Calculated properties

Task: estimate the LAK on r2SCAN geometries result for an In atom (bonded to 6 O; 3.53 Å from the defect) at an O vacancy holding one H (charge -1; as H on metal; the missing O was bonded to 1 In, 1 Ga and 1 Zn; nearest metals In at 1.8 Å, Zn at 1.9 Å, Ga at 2.1 Å, In at 2.7 Å and In at 3.5 Å) in a-InGaZnO4 (remark: such values missed their lab check, which had only other elements; a learned potential made the glass; it may ionize in a larger cell; metals trap two of the electrons, and in HSE06 such forms are almost never as stable as charge +1).
Answer: quadrupole coupling C_Q of ¹¹⁵In 108 MHz

Task: estimate the r2SCAN+rVV10//rev-vdW-DF2 result for adsorbed Co(CH2CHCH2)(CO) on Co(0001) (remark: the same calculation in rev-vdW-DF2 missed its lab check).
Answer: formation energy (against Co(s), CH4(g), H2O(g) and H2(g)) 4.40 eV